Simulation summary

Na2SnTeO6 (P21/c), at 300 K
functional: DFT-r2SCAN
median heat-carrier MFP: 25 nm
median velocity of the phonons responsible for heat conduction: 3.5 km s⁻¹
median lifetime of heat-carrying phonons: 7.1 ps

orthorhombic TbSeO3Cl (Pnma)
functional: DFT-r2SCAN
remark: 4f levels left out
theoretical Eg: 5.01 eV

tetragonal Al2Zn5S8 (I-4m2), electrons as charge carriers
functional: r²SCAN + spin-orbit coupling
600 K Seebeck coefficient when doped to 1e+18 carriers per cubic centimeter: -403 uV/K
600 K Seebeck coefficient when doped to 1e+19 carriers per cubic centimeter: -214 uV/K
600 K Seebeck coefficient when doped to 1e+20 carriers per cubic centimeter: -85 uV/K

monoclinic Na4Li5B3O9 (C2/c)
functional: DFT-r2SCAN
high-frequency edge of the phonon DOS: 1368 cm⁻¹
zone-center wavenumber νLO of the highest longitudinal mode: 1368 cm⁻¹
first moment of the normalized phonon density of states: 469 cm⁻¹
Debye temperature from the mean phonon frequency: 899 K
maximum phonon gap: 229 cm⁻¹
zero-point vibrational energy (ZPVE): 87.1 meV/atom

hexagonal CdTe (P6422)
functional: HSE06 + spin-orbit coupling
thermopower of the undoped material at 600 K assuming DOS-proportional scattering: -667 uV/K
thermopower of the undoped material at 900 K assuming DOS-proportional scattering: -440 uV/K

orthorhombic SrAlO4B (Pccn)
functional: DFT-r2SCAN
averaged Sr self-IFC: 109 N/m
averaged Al self-IFC: 453 N/m
averaged B self-IFC: 647 N/m
averaged O self-IFC: 328 N/m

C2H6NiO6 (P21/c)
functional: r²SCAN+U+rVV10
high-frequency edge of the phonon DOS: 3492 cm⁻¹
zone-center wavenumber νLO of the highest longitudinal mode: 3492 cm⁻¹
first moment of the normalized phonon density of states: 998 cm⁻¹
Debye temperature from the mean phonon frequency: 1915 K
maximum phonon gap: 1333 cm⁻¹
zero-point vibrational energy (ZPVE): 185.7 meV/atom

orthorhombic TiS5 (Cmcm)
functional: r²SCAN + spin-orbit coupling
remark: The undoped crystal's own electrons and holes change the coefficient by 10 μV/K or more up to 10¹⁹ per cm³ at 300 K, up to 10¹⁹ at 600 K and up to 10²⁰ at 900 K, and the second set's often at heavier doping and lower temperature too. Those values, of which some even have their sign reversed, hang on the gap, and on giving electrons and holes the same relaxation time. r2SCAN usually makes a gap too narrow. HSE06 gives these bands a gap of 0.06 eV
intrinsic c-axis conductivity per unit relaxation time (σc/τ) at T = 300 K: 2.9 ×10¹⁸ per Ω m s
intrinsic c-axis conductivity per unit relaxation time (σc/τ) at T = 600 K: 7.8 ×10¹⁸ per Ω m s
intrinsic c-axis conductivity per unit relaxation time (σc/τ) at T = 900 K: 13 ×10¹⁸ per Ω m s